Calculated properties

InGaZnO4 (P2/m), Sn on Ga's site next to interstitial O, Ga and Zn ordered in rows, charge -1 by r²SCAN -> q_Bader(O) averaged over 2 atoms 3.1 Å from the defect center -1.26 e, q_Bader(Zn) averaged over 2 atoms 3.2 Å from the defect center 1.34 e, O Bader charge (one atom, 3.3 Å from the defect center) -1.31 e, In Bader charge (one atom, 3.9 Å from the defect center) 1.94 e, Ga Bader charge (one atom, 4.0 Å from the defect center) 1.92 e, O Bader charge (one atom, 4.4 Å from the defect center) -1.31 e
hcp Ru(0001) / OsSi(110) (CsCl type) junction, listed bottom to top, 15:8 surface-cell match, strain ≤ 1.2%, close-packed rows parallel by PBEsol + Landauer transport (remark: the same calculation in r2SCAN missed its lab check on sharp joins of pure metals; an idealized interface) -> area-specific resistance 3.73 fΩ m², 1 − T̄ for electrons incident from the lower Ru (T̄ = mean transmission probability) 88.1 %, mean backscattering probability for electrons from the upper OsSi 59.3 %, specific Landauer conductance (per unit area) 0.1976 ×10¹⁵ S/m²